Simulation summary

formula	space group	case	functional	remark	result
cubic ZrN	Fm-3m	He interstitial migration	r2SCAN+rVV10 on rescaled r2SCAN geometries	not checked against measurements	activation barrier for 3D migration neglecting zero-point vibrational energy 1.08 eV; ZPE-corrected 3D migration barrier (ZPE from r2SCAN) 1.07 eV
cubic RuSi	Pm-3m	Br interstitial migration, along the migration path, Br displaces a host Si atom and occupies its site	PBEsol on rescaled r2SCAN geometries	not checked against measurements; the small cell strains the interstitial, raising its energy; the small cell strains the saddle, raising its energy; the barrier differs much at the rougher settings that chose the path	activation barrier for 3D migration neglecting zero-point vibrational energy 1.07 eV; ZPE-corrected 3D migration barrier (ZPE from r2SCAN) 1.06 eV
cubic W	Pm-3n	B interstitial migration	r2SCAN+rVV10 on rescaled r2SCAN geometries	the same calculation in r2SCAN missed its lab check on diffusivities	activation barrier for 3D migration neglecting zero-point vibrational energy 0.68 eV; ZPE-corrected 3D migration barrier (ZPE from r2SCAN) 0.65 eV
hexagonal Ti2AlC	P63/mmc	Ar interstitial migration, along the migration path, Ar displaces a host Al atom and occupies its site	r2SCAN+rVV10 on rescaled r2SCAN geometries	not checked against measurements; one hop wasn't confirmed by a DFT saddle, so a barrier may be higher; a lower path may have been missed	activation barrier for 3D migration neglecting zero-point vibrational energy 6.08 eV; ZPE-corrected 3D migration barrier (ZPE from r2SCAN) 6.08 eV
hexagonal TaSi2	P6222	H interstitial migration	r2SCAN	not checked against measurements	activation barrier for 3D migration neglecting zero-point vibrational energy 0.55 eV; E_m (3D diffusion, with ZPE) 0.51 eV
hexagonal NbB2	P6/mmm	H interstitial migration	RPBE on rescaled r2SCAN geometries	not checked against measurements; the real crystal is probably full of vacancies, unlike this ideal one	activation barrier for 3D migration neglecting zero-point vibrational energy 1.13 eV; ZPE-corrected 3D migration barrier (ZPE from r2SCAN) 1.12 eV
cubic CoSi	P213	H interstitial migration	PBEsol on rescaled r2SCAN geometries	not checked against measurements; one hop wasn't confirmed by a DFT saddle, so a barrier may be higher	activation barrier for 3D migration neglecting zero-point vibrational energy 0.99 eV; ZPE-corrected 3D migration barrier (ZPE from r2SCAN) 0.99 eV